Q: What does r²SCAN give for ZrGa2 [Imma]?
A: The theoretical density is 7.33 g/cc, the atomization energy per atom is 4.43 eV/atom and the D(EF) is 0.149 per eV per atom.